Calculated properties

Crystal, System, Method, Density of states N(E) averaged over approximately E_F ± 0.4 eV [states/eV per atom]
TiZrPTe2, "neutral Te-on-P antisite in a sheet, 35-atom cell", PBEsol, 0.393